Calculated properties

Task: estimate the r²SCAN result for Co1 F6 Pt1 (R-3).
Answer: energy of formation -1.84 eV per atom

Q: What does PBE give for B2 Ta1 (R-3m)?
A: The net moment is 0.00 μB per atom.

Task: estimate the r²SCAN result for CsLiCd5O6 (Cm).
Answer: density 5.97 g/cm³, energy above competing phases 70 meV/atom and cohesive energy 3.17 eV/atom

Task: estimate the r²SCAN result for Mn2Fe2Se5 (P1).
Answer: net moment 0.00 μB per atom